Calculated properties

monoclinic HfO2 in P21/c, C on O's site next to La on Hf's site, on the O site with 3 Hf neighbours at a mean 2.08 Å, net spin 1 μB at charge +2 and 2 μB at charge +1, in a metastable form at charge +1 by HISS (remark: it has rearranged away from the named sites; one charge is never the lowest (negative U)) => total mass-weighted distortion ΔQ (+2/+1) 2.90 amu^½ Å, largest shift in atomic position between the relaxed +2 and +1 charge states 0.20 angstrom
4H-SiC, pair made of an interstitial H atom and a Si vacancy, on the hexagonal site of Si, net spin 2 μB at charge -1 and 1 μB at charge -2, in a metastable form at charge -2 by HISS (remark: the spin is unsure) => total mass-weighted distortion ΔQ (-1/-2) 1.37 amu^½ Å, largest shift in atomic position between the relaxed -1 and -2 charge states 0.13 angstrom